DFT results

| formula | symmetry | case | theory | remark | result |
|---|---|---|---|---|---|
| Au | I4/mmm | under +1.6% of biaxial strain in the (001) plane | GGA-PBE | doubtful: the k-mesh, or the interpolation on it, may be too coarse | density of states within about 0.4 eV of the Fermi level 0.260 states/eV per atom |
| Bi2SbSe3 | No. 164 | Ge_Sb, 1 in every 4 substituted | DFT-LDA | - | density of states within about 0.4 eV of the Fermi level 0.533 states/eV per atom |
| Ta6NbC7 | No. 71 | Hf_Ta (site 3 of 3), dopant: Hf, 8.33% | GGA-PBEsol | - | density of states within about 0.4 eV of the Fermi level 0.312 states/eV per atom |
| LaAg2In | Fm-3m | - | GGA-PBEsol | - | density of states within about 0.4 eV of the Fermi level 0.453 states/eV per atom |
| Ti3Co3GeSi2 | No. 157 | Al_Si, 1 in every 6 substituted | GGA-PBEsol | doubtful: the average over energy may be far from the value at the Fermi level itself, and can even change the other way | density of states within about 0.4 eV of the Fermi level 0.707 states/eV per atom |
| Zr10Sn7 | No. 162 | As_Sn (6-fold site), 1 in every 14 substituted | GGA-PBEsol | - | density of states within about 0.4 eV of the Fermi level 0.614 states/eV per atom |
| PtHgIn | No. 131 | - | GGA-PBE | doubtful: the k-mesh, or the interpolation on it, may be too coarse | density of states within about 0.4 eV of the Fermi level 0.414 states/eV per atom |
| CoNiSi4 | No. 166 | Al_Si (10-fold site), 1 in every 16 substituted | GGA-PBEsol | - | density of states within about 0.4 eV of the Fermi level 0.225 states/eV per atom |
| TiNbAl6 | No. 12 | Ge_Al (next to 8 Al, 1 Nb and 3 Ti), 1 in every 18 substituted | GGA-PBE | - | density of states within about 0.4 eV of the Fermi level 0.273 states/eV per atom |
| Ti6AgAu | No. 225 | - | GGA-PBEsol | - | density of states within about 0.4 eV of the Fermi level 1.586 states/eV per atom; largest spin moment on one atom 0.001 μB |
| C15 ZrZn2 | - | B_i^×, supercell size: 24 atoms | GGA-PBEsol | - | density of states within about 0.4 eV of the Fermi level 0.759 states/eV per atom |
| FeS | - | two-dimensional crystal | GGA-PBE | - | density of states within about 0.4 eV of the Fermi level 0.529 states/eV per atom |
| β-pyrochlore CsW2O6 | - | - | r²SCAN | - | density of states within about 0.4 eV of the Fermi level 0.496 states/eV per atom |
| Ti6CN5 | No. 12 | - | GGA-PBEsol | - | density of states within about 0.4 eV of the Fermi level 0.372 states/eV per atom; shear modulus (Hill average) 206.5 GPa; Young's modulus (Hill average) 502.2 GPa; Poisson's ratio (Hill average) 0.216 |
| YCI | - | Cl_C in a sheet, dopant: Cl, 25% | optB86b-vdW | - | density of states within about 0.4 eV of the Fermi level 0.274 states/eV per atom |
| Zr2CSn MAX phase | - | B_C, 1 in every 8 substituted | DFT-LDA | - | density of states within about 0.4 eV of the Fermi level 0.378 states/eV per atom |
| InAuSb2 | No. 156 | Hg_Au, 1 in every 9 substituted | GGA-PBEsol | - | density of states within about 0.4 eV of the Fermi level 0.540 states/eV per atom |
| NaFeAs | No. 129 | - | DFT-LDA | - | density of states within about 0.4 eV of the Fermi level 0.571 states/eV per atom |
| Ga2CO | No. 156 | V_C^×, supercell size: 36 atoms | GGA-PBE | - | density of states within about 0.4 eV of the Fermi level 0.057 states/eV per atom |
| SbVSe4 | No. 187 | Ti_V, 1 in every 4 substituted | PBE+D3(BJ) | - | density of states within about 0.4 eV of the Fermi level 0.519 states/eV per atom; spin polarisation near the Fermi level 9.00 %; net spin moment of the cell 3.386 μB; largest spin moment on one atom 1.026 μB |
| Au4CuAgSn6 | No. 156 | - | LAK | - | density of states within about 0.4 eV of the Fermi level 0.324 states/eV per atom |
| HfTi3Si8 | C222 | - | GGA-PBEsol | - | density of states within about 0.4 eV of the Fermi level 0.360 states/eV per atom |
| HfTa4C5 | No. 166 | Nb_Hf, 1 in every 4 substituted | GGA-PBEsol | - | density of states within about 0.4 eV of the Fermi level 0.292 states/eV per atom |
| NbMoSSe3 | No. 156 | V_S^×, supercell size: 24 atoms | optB88-vdW | doubtful: the average over energy may be far from the value at the Fermi level itself, and can even change the other way | density of states within about 0.4 eV of the Fermi level 0.520 states/eV per atom |
| SnPbSi4C5Ge | No. 6 | - | revTPSS | doubtful | density of states within about 0.4 eV of the Fermi level 0.129 states/eV per atom |
| MoNbS4 | No. 187 | -1.2% biaxial strain in the (0001) plane | GGA-PBE | - | density of states within about 0.4 eV of the Fermi level 0.361 states/eV per atom |
| HfTi2N3 | No. 164 | V_Hf^×, supercell size: 24 atoms | GGA-PBEsol | - | density of states within about 0.4 eV of the Fermi level 0.343 states/eV per atom |
| Nb | No. 229 | - | GGA-PBEsol | doubtful | density of states within about 0.4 eV of the Fermi level 1.308 states/eV per atom |
| Si4CGe3 | No. 160 | V_Si^× (site 3 of 4), supercell size: 32 atoms | GFN1-xTB (tight binding) | - | density of states within about 0.4 eV of the Fermi level 0.342 states/eV per atom |
| ScTiH4 | R-3m | - | GGA-PBEsol | - | density of states within about 0.4 eV of the Fermi level 0.323 states/eV per atom |
| ordered Hf0.25Zr0.25Ti0.5Si2 | No. 5 | - | GGA-PBE | - | density of states within about 0.4 eV of the Fermi level 0.273 states/eV per atom |
| Heusler FeCo2In | Fm-3m | - | GGA-PBEsol | doubtful: the average over energy may be far from the value at the Fermi level itself, and can even change the other way | density of states within about 0.4 eV of the Fermi level 0.597 states/eV per atom; spin polarisation near the Fermi level -29.69 % |